Calculated properties

Q: What does DFT (PBEsol) give for Li incorporated on the Ag sublattice (10-fold site) in Ag3Te2 in #3 (1 out of 18)?
A: The density of states N(E) averaged over approximately E_F ± 0.4 eV is 0.448 states/eV per atom.

Task: estimate the BEEF-vdW result for Ag incorporated on the Pt sublattice (next to 8 Al and 2 Cu) in RhPt2CuAl8 in #89 (1 out of 4).
Answer: density of states N(E) averaged over approximately E_F ± 0.4 eV 0.418 states/eV per atom

Task: estimate the DFT (PBEsol) result for P incorporated on the N sublattice in ordered Hf2In0.5Ga0.5N in #187 (1 out of 8).
Answer: density of states N(E) averaged over approximately E_F ± 0.4 eV 0.334 states/eV per atom

Task: estimate the OFR2 result for YPt3Ni2 in #191.
Answer: density of states N(E) averaged over approximately E_F ± 0.4 eV 0.860 states/eV per atom

Task: estimate the HSE06 hybrid DFT result for a neutral Ga antisite on the Ru site (14-fold site) in Zr3Ru4Ga in #166 (periodic cell with 32 atoms).
Answer: density of states N(E) averaged over approximately E_F ± 0.4 eV 0.282 states/eV per atom

Task: estimate the DFT (PBEsol) result for Ag substituting for Rh (site 4 of 5) in Rh10GeAs4 in C2/m (1 in 30).
Answer: density of states N(E) averaged over approximately E_F ± 0.4 eV 0.407 states/eV per atom

Task: estimate the HSE06 hybrid DFT result for Fe incorporated on the Pd sublattice in TiPdNi4 in #216 (1 out of 4).
Answer: density of states N(E) averaged over approximately E_F ± 0.4 eV 0.358 states/eV per atom, degree of spin polarisation around E_F -4.65 %, total magnetization of the cell 10.08 μB and maximum spin magnetic moment on a single atom 3.659 μB

Task: estimate the rev-vdW-DF2 result for Ca2Pt4GaSi3 in #21.
Answer: density of states N(E) averaged over approximately E_F ± 0.4 eV 0.489 states/eV per atom

Q: What does DFT (PBEsol) give for ZrTi3N in #221?
A: The density of states N(E) averaged over approximately E_F ± 0.4 eV is 0.941 states/eV per atom.

Q: What does DFT-LDA give for Li substituting for Cu (site 3 of 4) in Mg3Cu8Zn in Cm (1 in 24)?
A: The density of states N(E) averaged over approximately E_F ± 0.4 eV is 0.359 states/eV per atom.

Task: estimate the r2SCAN meta-GGA result for Pb incorporated on the Pt sublattice in L12 TiPt3 in #221 (1 out of 24).
Answer: density of states N(E) averaged over approximately E_F ± 0.4 eV 0.891 states/eV per atom

Task: estimate the DFT-LDA result for In incorporated on the Si sublattice in Ta2Si (ditantalum silicide) in #140 (1 out of 8).
Answer: density of states N(E) averaged over approximately E_F ± 0.4 eV 0.617 states/eV per atom

Q: What does DFT-LDA give for Y8CP3S4 in #166?
A: The density of states N(E) averaged over approximately E_F ± 0.4 eV is 0.272 states/eV per atom.

Q: What does DFT (PBEsol) give for P substituting for C (site 1 of 3) in Zr8C5N3 in R-3m (20% P)?
A: The density of states N(E) averaged over approximately E_F ± 0.4 eV is 0.272 states/eV per atom.

Q: What does DFT (PBEsol) give for a neutral Cu vacancy defect (11-fold site) in Cu7Zn2 in #189 (periodic cell with 27 atoms)?
A: The density of states N(E) averaged over approximately E_F ± 0.4 eV is 0.299 states/eV per atom.

Task: estimate the HISS result for TaNb4C5 in R-3m.
Answer: density of states N(E) averaged over approximately E_F ± 0.4 eV 0.280 states/eV per atom

Task: estimate the DFT (PBEsol) result for La2ScTe2S2 in I4/mmm.
Answer: density of states N(E) averaged over approximately E_F ± 0.4 eV 0.652 states/eV per atom

Task: estimate the HISS result for NbSi3C4 in #6.
Answer: density of states N(E) averaged over approximately E_F ± 0.4 eV 0.105 states/eV per atom

Task: estimate the r2SCAN+D3(BJ)-ATM result for Sc3S4 in P-1.
Answer: density of states N(E) averaged over approximately E_F ± 0.4 eV 0.295 states/eV per atom

Task: estimate the HSE06 hybrid DFT result for Rh3Pt in #221.
Answer: density of states N(E) averaged over approximately E_F ± 0.4 eV 1.058 states/eV per atom

Q: What does r2SCAN+SOC give for La incorporated on the Sr sublattice in Sr3Rh2Zn in #167 (1 out of 12)?
A: The density of states N(E) averaged over approximately E_F ± 0.4 eV is 0.445 states/eV per atom.

Task: estimate the r2SCAN meta-GGA result for TiNbCo6 in P-6m2.
Answer: density of states N(E) averaged over approximately E_F ± 0.4 eV 1.040 states/eV per atom

Q: What does HSE06 hybrid DFT give for a neutral In vacancy defect in ordered Sr0.5Ca0.5Pd2In in #187 (periodic cell with 32 atoms)?
A: The density of states N(E) averaged over approximately E_F ± 0.4 eV is 0.366 states/eV per atom.

Q: What does DFT (PBEsol) give for Ni incorporated on the Cu sublattice (next to 6 Ag and 6 Cu) in Ag3Cu2Al2 in #160 (1 out of 8)?
A: The density of states N(E) averaged over approximately E_F ± 0.4 eV is 0.333 states/eV per atom.

Task: estimate the WC result for a neutral O interstitial in Sc2HfZr4Ti in P4/mmm (32-atom cell).
Answer: density of states N(E) averaged over approximately E_F ± 0.4 eV 1.388 states/eV per atom

Task: estimate the HISS result for Y5Sc3C2N2S4 in #8.
Answer: density of states N(E) averaged over approximately E_F ± 0.4 eV 0.207 states/eV per atom and ΔE_mix vs. P2/m Y4CNS2 and P2/m Sc4CNS2 34.49 meV/atom

Q: What does DFT-LDA give for face-centered cubic rhodium?
A: The density of states N(E) averaged over approximately E_F ± 0.4 eV is 1.429 states/eV per atom.

Q: What does HSE06 hybrid DFT give for a neutral Ta vacancy defect in Ta2Pd in #69 (periodic cell with 27 atoms)?
A: The density of states N(E) averaged over approximately E_F ± 0.4 eV is 0.607 states/eV per atom.

Q: What does r2SCAN meta-GGA give for Bi incorporated on the Sb sublattice in ordered MnAs0.5Sb0.5 in #187 (16.7% Bi substitution)?
A: The density of states N(E) averaged over approximately E_F ± 0.4 eV is 0.457 states/eV per atom, the degree of spin polarisation around E_F is -0.12 %, the total magnetization of the cell is 38.88 μB and the maximum spin magnetic moment on a single atom is 3.415 μB.

Task: estimate the DFT (PBEsol) result for As incorporated on the Ge sublattice in La4GeTe3 in #65 (1 out of 4).
Answer: density of states N(E) averaged over approximately E_F ± 0.4 eV 0.492 states/eV per atom

Q: What does BEEF-vdW give for Os2B3 in #194?
A: The density of states N(E) averaged over approximately E_F ± 0.4 eV is 0.191 states/eV per atom.

Task: estimate the DFT-LDA result for MoCuAl10 in #2.
Answer: density of states N(E) averaged over approximately E_F ± 0.4 eV 0.496 states/eV per atom